According to PBEsol, Mn2ScCaGe2 in #164 (spins up-up-down) has a mean distance to the nearest neighbour of 2.659 Å.
At the PBEsol+SOC level, Ga2NiFe4 in #166 (+1.5% biaxial strain in the (0001) plane) shows a net magnetic moment of 1.21 μB/atom.
At the PET-OMAD-S (machine-learned potential) level, ordered Sn0.5Ge0.5 in #216 shows a transverse speed of sound in a polycrystal of 2.134 km/s and an elastic Debye temperature of 231.7 K.
According to HSE06, Sn4Mn4YLa2 in #71 (at 2 GPa) (remark: not the ground state) has a calculated band gap of 0.00 eV.